Calculated properties

compound; system; method; index of refraction at λ = 633 nm (if hν is below the direct bandgap); birefringence Δn at 633 nm for a photon energy below the direct gap
smirnite (Bi2O2(TeO3)); gap: HSE06, wavelength: 633, thickness: 500; r2SCAN with independent particles and HSE06's gap, at 633 nm; 2.255; 0.059